Simulation summary

## monoclinic hafnia, N–Sn complex (NO–SnHf), charge +2, spin 1/2, on the O site with 3 Hf at a mean 2.08 Å, about C1 symmetry, nucleus: Hf with 6 O at 2.05 to 2.23 Å and 1 N at 2.24 Å, 2.24 Å from the atom with the most spin
DD-PBE0 on HSE06 geometries results
remark: the isotropic part lacks core polarization
¹⁷⁷Hf isotropic hyperfine parameter a$_{iso}$: -15.1 MHz
dipolar ¹⁷⁷Hf hyperfine coupling constant T (A∥ = a$_{iso}$ + 2T): -0.81 MHz